Computed values

Formula; Space group; Method; Result
PdPtZnIn; F4̄3m; DFT (r2SCAN); "ħω_p (intraband, unscreened) 8.00 eV; first (lowest) plasmon energy 12.03 eV; negative of the ratio of the real to the imaginary part of the permittivity at 633 nm 1.6; solar absorptance of an opaque sample 26 %; T_lum (film thickness 10 nm) 55 %; mean ε2 over 800–2500 nm (interband only, no Drude term) 9.2"
La₂Cu₂Ag₃; C2/m; DFT (r2SCAN); "ħω_p (intraband, unscreened) 3.75 eV; smallest principal value of unscreened ħω_p 3.05 eV; first (lowest) plasmon energy 10.39 eV; negative of the ratio of the real to the imaginary part of the permittivity at 633 nm 0.35; solar absorptance of an opaque sample 39 %; T_lum (film thickness 10 nm) 29 %"
LaCu₂AsN; Cmcm; DFT (r2SCAN); "ħω_p (intraband, unscreened) 3.54 eV; smallest principal value of unscreened ħω_p 3.22 eV; first (lowest) plasmon energy 14.45 eV; solar absorptance of an opaque sample 57 %; T_lum (film thickness 10 nm) 39 %; hyperbolic bandwidth 0.00 eV"
Mg₂Ir₅BeB₂; P4/mbm; DFT (r2SCAN); "ħω_p (intraband, unscreened) 5.31 eV; negative of the ratio of the real to the imaginary part of the permittivity at 633 nm 0.11; solar absorptance of an opaque sample 40 %; T_lum (film thickness 10 nm) 39 %; mean ε2 over 800–2500 nm (interband only, no Drude term) 24"
MgSc₂Nb₃N₆; C2/m; DFT (r2SCAN); "ħω_p (intraband, unscreened) 3.36 eV; smallest principal value of unscreened ħω_p 2.03 eV; first (lowest) plasmon energy 2.42 eV; photon-energy span of the clear window above the plasmon 0.00 eV; negative of the ratio of the real to the imaginary part of the permittivity at 633 nm 0.59; solar absorptance of an opaque sample 47 %"
Y₈NSe₃S₃; R3̄m; DFT (r2SCAN); "ħω_p (intraband, unscreened) 2.41 eV; smallest principal value of unscreened ħω_p 1.64 eV; first (lowest) plasmon energy 12.96 eV; negative of the ratio of the real to the imaginary part of the permittivity at 633 nm 0.55; solar absorptance of an opaque sample 45 %; T_lum (film thickness 10 nm) 48 %"
MoZnAl₂; I4/mmm; DFT (r2SCAN); "ħω_p (intraband, unscreened) 2.05 eV; first (lowest) plasmon energy 18.24 eV; solar absorptance of an opaque sample 54 %; T_lum (film thickness 10 nm) 17 %; hyperbolic bandwidth 0.00 eV; mean ε2 over 800–2500 nm (interband only, no Drude term) 6.9"
Sr4AgIn12; Im-3m; DFT (r2SCAN); "ħω_p (intraband, unscreened) 4.58 eV; first (lowest) plasmon energy 11.14 eV; negative of the ratio of the real to the imaginary part of the permittivity at 633 nm 1.2; solar absorptance of an opaque sample 23 %; T_lum (film thickness 10 nm) 26 %; mean ε2 over 800–2500 nm (interband only, no Drude term) 65"